{"formula": "interstitial H at the coincidence interface of Si-terminated CoSi2(111) with two sheets of graphene", "case": "interfacial area of 1.10 nm² per solute, 3:7 surface-cell matching, rotated 10.9°, strains of 0.1% and 0.1% applied to the graphene", "xc": "r2SCAN+rVV10", "remark": "the same calculation in r2SCAN missed its lab check; an idealized interface, with no sites tried inside the graphene", "Rice-Wang cohesion enhancement per segregant atom on the graphene fracture face (negative values indicate embrittlement) [eV]": 2.01, "change in the work of separation per area (solute on the graphene fracture surface) [J/m²]": 0.29}
{"formula": "clean 2×1-reconstructed Si(001) surface containing rebonded SB steps", "case": "reaction SiH3Cl(g) → SiH2Cl* + H* (dissociative adsorption) at two neighbouring rebonded atoms at a step's foot (bare Si and bare Si), 4.73 nm² surface cell", "xc": "HSE06-D3(BJ)//r2SCAN+rVV10", "remark": "r2SCAN+rVV10 missed its lab check on barriers; a structure isn't fully relaxed; the steps were kept buckled, though a level form with spins is lower in some methods", "activation energy of the reverse reaction [eV]": 2.07}
{"formula": "wurtzite Al0.83Sc0.17N with La on 2.08% of the cation sites", "case": "stress-free, one quasi-random Al39Sc8LaN48 cell", "xc": "r2SCAN+rVV10", "remark": "not checked against measurements", "a-axis length [Å]": 3.194, "lattice parameter c [Å]": 5.039}
{"formula": "reaction Si2H6(a) → SiH3SiH2(a) + H(a) on δ-Ni2Si(100), Ni termination, b < a < c axis convention", "xc": "harmonic transition-state theory on optB88-vdW//rev-vdW-DF2", "remark": "the same calculation in rev-vdW-DF2 missed its lab check on barriers; a bond is so stretched that an adsorbate may be little more than its pieces; it probably has a faster way to split", "300 °C reverse rate constant per site at unit coverages, log10(k/s⁻¹)": 11.9}
{"formula": "Ta at the (11-24)[1-100] symmetric tilt grain boundary in hcp Ru", "case": "solute in place of Ru, solute density per area 3.1 nm⁻²", "xc": "DFT (r2SCAN)", "smallest distance between an tantalum atom and any ruthenium atom [Å]": 2.76, "net atomic charge of the Ta solute from Bader analysis [e]": 1.37, "expansion normal to the boundary relative to the clean boundary [Å]": 0.10}
{"formula": "OH-terminated amorphous Al2O3 (7.2 OH nm⁻²)", "case": "bis(ethylcyclopentadienyl)ruthenium adsorbed, 10 Pa gas pressure, 1.11 nm² cell", "xc": "transition-state theory on HSE06-D3(BJ)//r2SCAN+rVV10", "remark": "not checked against measurements; includes a surface proton's move; one patch of a glass that a learned potential made; the slab has a lower form", "log10 θeq of the intact molecule at 250 °C, neglecting reactions": -2.5}
{"formula": "interstitial oxygen in amorphous indium zinc oxide (In:Zn = 1:2)", "case": "charge -1, with O bonded to Zn at 1.94 Å, Zn at 1.95 Å, Zn at 1.99 Å, In at 2.27 Å", "xc": "DFT (r2SCAN)", "remark": "a learned potential made the glass; a lower form of another sort isn't counted", "net charge on that O (Bader partitioning) [e]": -1.14}
{"formula": "amorphous In-Ga-Zn oxide (In:Ga:Zn = 1:3:2)", "case": "Zn atom (bonded to 4 O and 1 H; to 5 O without the defect; 1.85 Å from the defect) at an O vacancy holding one H (charge -1; as H on metal; the missing O was bonded to 1 Ga and 3 Zn; nearest metals Ga at 1.6 Å, Zn at 1.6 Å, Ga at 2.0 Å, Ga at 3.2 Å and Ga at 3.3 Å)", "xc": "DFT (r2SCAN)", "remark": "such values missed their lab check; a learned potential made the glass; it may ionize in a larger cell; metals trap two of the electrons, and in HSE06 such forms are almost never as stable as charge +1", "⁶⁷Zn C_Q [MHz]": -27.1, "asymmetry parameter η of the electric field gradient tensor": 0.42}
{"formula": "pseudomorphic vanadium on iridium (100)", "xc": "DFT-PBEsol", "remark": "the same calculation in r2SCAN+rVV10 missed its lab check on wetting", "energy per atom to add ML 1, referenced to strain-free bulk metal (negative if wetting) [eV]": -0.43, "first-monolayer wetting energy per unit area relative to the bulk metal (negative = wetting) [J/m2]": -0.95, "first-monolayer subsurface energy relative to the surface overlayer, per atom (negative if burial is favoured) [eV]": -1.00}
{"formula": "reaction WSCl(g) + e⁻ → WCl⁺(g) + S⁻(g) + e⁻", "xc": "B2GP-PLYP-D3(BJ)//ωB97X-D3(BJ)", "remark": "not checked against measurements", "thermochemical onset at 0 K [eV]": 11.56}
{"formula": "alpha-arsenic telluride", "case": "S_{Te} defect, Wyckoff letter i, multiplicity 4, bonded to 3 As, mean bond length 2.82 Å", "xc": "r2SCAN+rVV10", "remark": "a lower state may be missing", "number of unpaired electrons in the -1 charge state": 1}
{"formula": "reaction Ru(chd)(CO)3(g) + 6 Al(CH3)3(g) → RuAl6(s) + chd(g) + 3 CO(g) + 18 CH3(g)", "case": "chd: 1,3-cyclohexadiene", "xc": "ωB97M(2) with measured sublimation enthalpies and rev-vdW-DF2's formation energy of the solid", "remark": "the same calculation in ωB97M-V missed its lab check", "ΔH_rxn(298 K) [eV]": 31.78}